First-principles data

With PET-OMat-S (machine-learned potential), we obtain for cubic NbNiSi (F-43m) a shear modulus (VRH average) of 57.88 GPa, an E<sub>VRH</sub> of 156.9 GPa, an elastic tensor component C<sub>11</sub> of 257.1 GPa, an elastic tensor component C<sub>12</sub> of 143.7 GPa, an elastic tensor component C<sub>44</sub> of 58.65 GPa and a ν<sub>H</sub> of 0.356.
Calculations on trigonal MgCuSe<sub>2</sub> (P3m1) with GGA-PBE yield an atomic volume of 23.9 A^3/atom.